Computed values

| crystal | space group | case | theory | remark | result |
|---|---|---|---|---|---|
| Al2InGaTe4 | I222 | - | GGA-PBE | - | largest normal-mode wavenumber at the simulation cell's Brillouin-zone center 300.9 cm⁻¹ |
| GeS | - | sheet | SevenNet-l3i5 (machine-learned potential) | - | largest normal-mode wavenumber at the simulation cell's Brillouin-zone center 272.9 cm⁻¹ |
| zinc blende MgO | - | - | SCAN | - | largest normal-mode wavenumber at the simulation cell's Brillouin-zone center 540.5 cm⁻¹ |
| α-CsCl | - | - | LDA | - | largest normal-mode wavenumber at the simulation cell's Brillouin-zone center 131.4 cm⁻¹ |
| ordered WSe0.5S1.5 | Cm | - | PBE+D3(BJ) | - | largest normal-mode wavenumber at the simulation cell's Brillouin-zone center 423.5 cm⁻¹; formation energy referenced to the R3m phases of WS2 and WSe2 1.421 meV per atom |
| Te7Se5 | P1 | - | PBE+D3(BJ) | - | largest normal-mode wavenumber at the simulation cell's Brillouin-zone center 180.1 cm⁻¹; enthalpy of mixing ΔH_mix with respect to pure P3121 tellurium and P3121 selenium 2.441 meV per atom |
| HfSi2N4 | Cc | - | GGA-PBE | - | largest normal-mode wavenumber at the simulation cell's Brillouin-zone center 994.1 cm⁻¹ |
| Y2TaNbO8 | C222 | - | SevenNet-l3i5 (machine-learned potential) | - | largest normal-mode wavenumber at the simulation cell's Brillouin-zone center 821.7 cm⁻¹ |
| Na2AgCuI4 | P-42m | - | PBE+D3 | doubtful | largest normal-mode wavenumber at the simulation cell's Brillouin-zone center 377.9 cm⁻¹ |
| CuAu-ordered Al0.5Ga0.5As | - | - | GGA-PBE | - | largest normal-mode wavenumber at the simulation cell's Brillouin-zone center 358.8 cm⁻¹; formation energy referenced to the F-43m phases of GaAs and AlAs 2.815 meV per atom |
| sphalerite (ZnS) | - | - | r²SCAN | - | largest normal-mode wavenumber at the simulation cell's Brillouin-zone center 327.0 cm⁻¹ |
| ordered Ge0.5Si0.5O2 | I41/amd | - | SevenNet-l3i5 (machine-learned potential) | - | largest normal-mode wavenumber at the simulation cell's Brillouin-zone center 977.4 cm⁻¹ |
| As2S3 | C2/m | - | r2SCAN+rVV10 | - | largest normal-mode wavenumber at the simulation cell's Brillouin-zone center 354.5 cm⁻¹ |
| ordered LiBr0.5Cl0.5 | P4/mmm | - | GGA-PBE | - | largest normal-mode wavenumber at the simulation cell's Brillouin-zone center 248.0 cm⁻¹; formation energy referenced to the Fm-3m phases of LiBr and LiCl 14.69 meV per atom |
| Cs2H4AsPO8 | Pm | - | MACE-MPA-0 (machine-learned potential) | - | largest normal-mode wavenumber at the simulation cell's Brillouin-zone center 2921 cm⁻¹ |
| K4AgAuSbAs | Cm | - | PET-MAD-S 1.6 (machine-learned potential) | - | largest normal-mode wavenumber at the simulation cell's Brillouin-zone center 209.6 cm⁻¹; formation energy referenced to the C2/m phases of K4AgAuSb2 and K4AgAuAs2 2.154 meV per atom |
| ZrSn2GeO8 | I-4 | - | rigid-ion Morse (force field) | - | largest normal-mode wavenumber at the simulation cell's Brillouin-zone center 876.9 cm⁻¹ |
| In4P3N | P-43m | - | GGA-PBEsol | - | largest normal-mode wavenumber at the simulation cell's Brillouin-zone center 428.6 cm⁻¹; formation energy referenced to the F-43m phases of InP and InN 95.88 meV per atom |
| BaPbTi2O6 | R3m | - | GGA-PBEsol | - | largest normal-mode wavenumber at the simulation cell's Brillouin-zone center 781.8 cm⁻¹ |
| Ca2Cd2SbAsI2 | Fmm2 | - | PBE+D3(BJ) | - | largest normal-mode wavenumber at the simulation cell's Brillouin-zone center 234.5 cm⁻¹ |
| BaSrRuSnO6 | I-4 | - | SevenNet-0 (machine-learned potential) | - | largest normal-mode wavenumber at the simulation cell's Brillouin-zone center 691.0 cm⁻¹ |
| chalcopyrite ZnGeAs2 | - | - | GGA-PBEsol | - | largest normal-mode wavenumber at the simulation cell's Brillouin-zone center 271.4 cm⁻¹ |
| In2AlGaSe4 | - | 2D form | GGA-PBEsol | - | largest normal-mode wavenumber at the simulation cell's Brillouin-zone center 370.3 cm⁻¹; mixing energy relative to isostructural InGaSe2 and InAlSe2 sheets -2.806 meV per atom |
| L12 LaSn3 | - | - | MACE-MPA-0 (machine-learned potential) | - | largest normal-mode wavenumber at the simulation cell's Brillouin-zone center 126.5 cm⁻¹ |
| BeBrCl | Ima2 | - | PBE+D3(BJ) | - | largest normal-mode wavenumber at the simulation cell's Brillouin-zone center 648.6 cm⁻¹; formation energy referenced to the Ibam phases of BeCl2 and BeBr2 2.439 meV per atom |
| LaY3Al4O12 | Im-3m | - | MACE-MPA-0+D3(BJ) (machine-learned potential) | - | largest normal-mode wavenumber at the simulation cell's Brillouin-zone center 791.8 cm⁻¹ |
| Rb3TaO8 | I-42m | - | GGA-PBEsol | - | largest normal-mode wavenumber at the simulation cell's Brillouin-zone center 903.3 cm⁻¹ |
| AgAlO2 | C2/m | - | GGA-PBEsol | - | largest normal-mode wavenumber at the simulation cell's Brillouin-zone center 601.9 cm⁻¹ |
| BaSrTiRuO6 | P4mm | - | MACE-MPA-0 (machine-learned potential) | - | largest normal-mode wavenumber at the simulation cell's Brillouin-zone center 641.4 cm⁻¹ |
| HfSnS4 | P2/m | - | PET-OMat-S+D3(BJ) (machine-learned potential) | - | largest normal-mode wavenumber at the simulation cell's Brillouin-zone center 327.1 cm⁻¹; formation energy referenced to the P-3m1 phases of HfS2 and SnS2 55.75 meV per atom |
| Mn4Fe8CoNi3 | I4mm | - | MEAM (force field) | - | largest normal-mode wavenumber at the simulation cell's Brillouin-zone center 275.9 cm⁻¹; formation energy referenced to the P4mm phases of MnFe2Co and MnFe2Ni 1.467 meV per atom |
| ordered PdSe0.25S1.75 | R3 | - | PET-OMat-S (machine-learned potential) | - | largest normal-mode wavenumber at the simulation cell's Brillouin-zone center 427.5 cm⁻¹ |